Computed values

Task: estimate the HSE06 on r2SCAN geometries result for an O atom (bonded to 1 In and 2 Ga; 3.43 Å from the defect) at an O vacancy (charge +2; the missing O was bonded to 2 In and 1 Ga; nearest metals In at 2.4 Å, Ga at 2.6 Å, Ga at 2.8 Å, In at 3.0 Å and Ga at 3.2 Å) in a-In–Ga–Zn–O with cation ratio In:Ga:Zn = 1:2:1 (remark: such values missed their lab check; a learned potential made the glass).
Answer: electric quadrupole coupling constant C_Q of the O-17 nucleus 4.79 MHz

Q: What does HSE06 on r2SCAN geometries give for an O atom (neighbours Ga at 1.83 Å (which has 4 O), Ga at 1.85 Å (4 O), In at 2.18 Å (5 O), In at 2.40 Å (6 O); 2.96 Å from the defect) at interstitial H (charge -1; as H on metal; nearest metals Ga at 1.6 Å, In at 2.9 Å, Zn at 2.9 Å, In at 3.1 Å and Zn at 3.1 Å) in reduced-density amorphous InGaZnO4 (ρ = 4.75 g cm⁻³) (remark: such values missed their lab check; a learned potential made the glass; the structure isn't a minimum in HSE06; usually not the lowest form at this charge; includes a lasting rearrangement of the glass; the sign means little, as η is near 1)?
A: The electric quadrupole coupling constant C_Q of the O-17 nucleus is 2.60 MHz and the quadrupolar asymmetry is 0.91.

Q: What does DFT-r2SCAN give for an O atom (bonded to 2 In and 2 Zn; 3.42 Å from the defect) at an O vacancy (charge +2; the missing O was bonded to 1 In and 3 Zn; nearest metals Zn at 2.0 Å, Zn at 2.0 Å, Zn at 2.3 Å, In at 2.7 Å and In at 3.3 Å) in amorphous InZnO_x (In/Zn = 2/1) (remark: such values missed their lab check; a learned potential made the glass; the sign means little, as η is near 1)?
A: The electric quadrupole coupling constant C_Q of the O-17 nucleus is 1.63 MHz and the quadrupolar asymmetry is 0.91.

Task: estimate the DFT-r2SCAN result for an O atom (bonded to 2 Ga and 1 Zn at 1.86 to 1.99 Å) in a-In–Ga–Zn–O with cation ratio In:Ga:Zn = 2:1:2 (no defects, quench #1) (remark: such values missed their lab check; a learned potential made the glass; the sign means little, as η is near 1).
Answer: electric quadrupole coupling constant C_Q of the O-17 nucleus 3.97 MHz and quadrupolar asymmetry 0.91